Compound  Symmetry  System  Theory  Remark  Result
one Br atom on free-standing graphene with a divacancy whose 4 rim atoms are replaced by O  -  -  rev-vdW-DF2 on r2SCAN+rVV10 geometries  barely checked against measurements  atomic binding energy at the strongest binding site (free-atom reference, exothermic positive) 1.46 eV; adsorption energy vs ½ Br2 at the lowest-energy site -0.23 eV; energy of the most stable site referenced to the pristine-sheet adatom -0.60 eV
copper  Fm-3m  Ni-Cl complex formed by replacing two Cu atoms with one Ni and one Cl, supercell size: 108 sites  PBEsol on rescaled r2SCAN geometries  the same calculation in r2SCAN missed its lab check on indium's pairs in Cu and Ag  binding energy of the lowest-energy configuration found (positive = attractive) 0.027 eV
elemental ruthenium  P63/mmc  Al_Ru + N_i defect complex, supercell of 96 sites, pair distance 4.53 Å, 1 shared host neighbour, N with 6 neighbouring Ru  PBEsol on rescaled r2SCAN geometries  not checked against measurements; the interaction reaches far, so further shells and periodic images may matter; may not be converged with the k-mesh  E_bind (> 0 attractive, < 0 repulsive) 0.071 eV
isolated Pb atom on substrate-free 1H-MoSe2 single layer with a through-thickness Se divacancy, one Se atom missing from each face at the same lateral site  -  -  r2SCAN+rVV10  this method missed its lab check  E_bind at the most favourable binding site, free-atom reference, positive when bound 3.00 eV; E_f at the lowest-energy site (μ_Pb = bulk Pb) 0.10 eV; most favourable site energy, adatom on the perfect sheet taken as zero -1.95 eV